CH$_3$OH* dissociation into CH$_3$* and OH* on Ru(10$\bar{1}$5) with 5.9 preadsorbed C$_2$H$_5$ per nm² (cell cross-section 1.35 nm^2) was studied in r2SCAN+rVV10//rev-vdW-DF2 (remark: not checked against measurements; the layer rearranges into a higher form than its reference, and a lower one may exist; the layer rearranges into a lower form than its reference; the layer has a lower arrangement that the search missed; the search may have missed a lower arrangement of the layer), where its reaction energy (each species adsorbed separately) equals -0.41 eV.

The reaction O-H* + O-Ti(C5Me5)(OMe)2* → (O)2Ti(C5Me5)(OMe)* + MeOH (later ligand exchange; following O-H* + Ti(C5Me5)(OMe)3 → O-Ti(C5Me5)(OMe)2* + MeOH; the grafted Ti is bonded to one O of the surface) on amorphous SiO$_2$ with a surface OH density of 4.1 nm⁻² (slab area 1.45 nm² per cell) was studied in rev-vdW-DF2//r2SCAN+rVV10 (remark: not checked against measurements; may be largely strain; one patch of a glass that a learned potential made), where its reaction energy (to the separated products) equals 0.95 eV, its reaction energy (to the adsorbed products, before desorption) equals 0.88 eV and its desorption energy of the gaseous product equals 0.07 eV.